H/Si(110) at a coverage of one H on every top-layer Si atom, etch step (*Si)(*SiH)2SiH + CF3(g) → (*Si)(*SiH)2Si• + CHF3(g) (CF3• taking H), supercell cross-section 1.25 nm² | r2SCAN+rVV10 | change in zero-point energy from the adsorbed reactant to the transition state -0.06 eV | ΔE_ZPE of the transition state vs. separated reactants -0.04 eV | ZPE(adsorbed reactant state) − ZPE(separated reactants) 0.02 eV | vibrational zero-point energy of the separated products relative to that of the separated reactants 0.14 eV